crystal & symmetry & theory & result \\
\hline
intermetallic TiMo$_4$Mn$_3$ & R$\bar{3}$m & DFT-r2SCAN & magnetic moment 0.46 μB per atom \\
intermetallic Co$_6$PdPt & P$\bar{6}$m2 & DFT-r2SCAN & largest atomic moment 2.05 μB; magnetisation 1.46 T; size of the spin polarisation at Fermi level 38 %; lead of parallel spins over the best other order 97 meV per magnetic atom \\